First-principles data

Within DFT (r2SCAN), YLu₃C₃ (R3c, rhombohedral) is found to have a shear modulus of elasticity of 42 GPa and an elastic modulus of 110 GPa.
Within DFT (r2SCAN), Re₈WC (R3m, rhombohedral) is found to have a shear modulus of elasticity of 156 GPa and an elastic modulus of 411 GPa.
Within DFT (r2SCAN), Fe3Co4 (I4/mmm) is found to have a shear modulus of elasticity of 122 GPa and an elastic modulus of 306 GPa.
Within DFT (r2SCAN), SnK₈Sb₄ (Fd-3m, cubic) is found to have a shear modulus of elasticity of 8 GPa and an elastic modulus of 21 GPa.
WCaRa₂O₆ (Fm-3m, cubic) was studied in r²SCAN+U, where its shear modulus of elasticity equals 70 GPa and its elastic modulus equals 175 GPa.
BeRuSi (I4mm, tetragonal) was studied in DFT (r2SCAN), where its shear modulus of elasticity equals 183 GPa and its elastic modulus equals 434 GPa.
Within DFT (r2SCAN), Sr3Fe2Nb4O11 (P4/mmm) is found to have a shear modulus of elasticity of 94 GPa and an elastic modulus of 240 GPa.
TiZr₆N₆H₂ (R3m, rhombohedral) was studied in DFT (r2SCAN), where its shear modulus of elasticity equals 138 GPa and its elastic modulus equals 345 GPa.